Calculated properties

Within HSE06, tetragonal ordered Ta₂Si₀.₇₅Ge₀.₂₅ (No. 89) is found to have a formation energy of -0.60 eV per atom.

Within MS-PBEl, cubic Ba₃SnTe₄ (No. 221) is found to have an electron effective mass of 0.13 electron masses.

Within B1WC, trigonal KLiZnO₂ (No. 156) is found to have a theoretical band gap of 3.21 eV.

Within PBEsol, tetragonal AgIn₂AsTe₂ (No. 119) is found to have a volume of 31.4 Å³ per atom.

In experiments on unstrained AgAlO2 (orthorhombic β, Pna21), the band gap is 2.95 eV. AgAlO2 (P63/mmc) (-0.75% biaxial strain in the (11-20) plane) was studied in WC, where its theoretical band gap equals 1.55 eV.

rhombohedral ordered BaTe₀.₂₅Se₀.₇₅ (No. 166) was studied in r²SCAN+D4, where its hole mass (harmonic mean over directions) equals 0.671 m_e.

Within PBEsol, monoclinic Sr₂YLuAg₂Se₆ (No. 8) is found to have a lowest optical phonon at the zone centre (negative if imaginary) of 16.56 cm⁻¹.

CuMoO₄-III (-1.5% biaxial strain in the (010) plane) was studied in PBEsol (remark: not the ground state), where its lowest optical phonon at the zone centre (negative if imaginary) equals 101.5 cm⁻¹.

ScRhCu2 (P4/mmm) was studied in r2SCAN, where its density equals 8.184 g/cm³, its mean distance to the nearest neighbour equals 2.625 Å, its lattice constant a equals 3.712 Å, its lattice constant c equals 4.049 Å and its mean distance from the Cu site to its 12 nearest neighbours equals 2.706 Å.

B2 PdAl (Pm-3m) (+1.12% shear strain between [110] and [001]) was studied in MEAM (force field) (remark: without LO-TO splitting), where its highest zone-center phonon equals 264 cm⁻¹.

Within OFR2, monoclinic Pd₄CuAuSn₄ (No. 12) is found to have a theoretical band gap of 0.00 eV.

orthorhombic Ca₂Ag₂Al (No. 71) was studied in PBEsol, where its elastic Debye temperature equals 266.9 K.